| Compound | Space group | System | Method | Remark | Result |
|---|---|---|---|---|---|
| Ga2O3 | C2/m, monoclinic | β-gallia-type structure, axes b < c < a, β = 104°, in compression along [001], other stresses relaxed | r2SCAN meta-GGA | past the first instability in r2SCAN | compressive Cauchy stress at a compressive strain of 12% 31.6 GPa; compressive Cauchy stress at a compressive strain of 14% 38.7 GPa; compressive Cauchy stress at a compressive strain of 16% 46.5 GPa; compressive Cauchy stress at a compressive strain of 18% 55.9 GPa; compressive Cauchy stress at a compressive strain of 20% 66.5 GPa; compressive Cauchy stress at a compressive strain of 22% 78.7 GPa |
| SiC | F-43m, cubic | in compression along [111], other stresses relaxed | RPBE | - | compressive Cauchy stress at a compressive strain of 0.8% 4.15 GPa; compressive Cauchy stress at a compressive strain of 2% 10.6 GPa; compressive Cauchy stress at a compressive strain of 4% 21.9 GPa; compressive Cauchy stress at a compressive strain of 6% 33.7 GPa; compressive Cauchy stress at a compressive strain of 8% 45.9 GPa; compressive Cauchy stress at a compressive strain of 10% 58.4 GPa |
| ZnO | P6_3mc, hexagonal | wurtzite structure, in compression along [0001], other stresses relaxed | GGA-PBEsol | - | compressive Cauchy stress at a compressive strain of 0.8% 1.09 GPa; compressive Cauchy stress at a compressive strain of 2% 2.68 GPa; compressive Cauchy stress at a compressive strain of 4% 4.92 GPa; compressive Cauchy stress at a compressive strain of 6% 6.61 GPa; compressive Cauchy stress at a compressive strain of 8% 7.57 GPa; compressive Cauchy stress at a compressive strain of 9.2% 7.73 GPa |
| GeTe | R3m | polar rhombohedral structure, in compression along [10-10], other stresses relaxed | r2SCAN meta-GGA | - | compressive Cauchy stress at a compressive strain of 0.8% 0.57 GPa; compressive Cauchy stress at a compressive strain of 2% 1.35 GPa; compressive Cauchy stress at a compressive strain of 4% 2.68 GPa; compressive Cauchy stress at a compressive strain of 6% 3.88 GPa; compressive Cauchy stress at a compressive strain of 8% 4.59 GPa |
| RuSi | Pm-3m, cubic | in compression along [111], other stresses relaxed | r2SCAN meta-GGA | past the first instability in r2SCAN | compressive Cauchy stress at a compressive strain of 24% 301.6 GPa; compressive Cauchy stress at a compressive strain of 26% 354.4 GPa; compressive Cauchy stress at a compressive strain of 28% 413.9 GPa; compressive Cauchy stress at a compressive strain of 30% 480.6 GPa |
| NbN | Fm-3m, cubic | in compression along [110], other stresses relaxed | r2SCAN meta-GGA | in r2SCAN the structure is unstable, or nearly so, even before it's strained | compressive Cauchy stress at a compressive strain of 7% 12.5 GPa; compressive Cauchy stress at a compressive strain of 8% 10.5 GPa |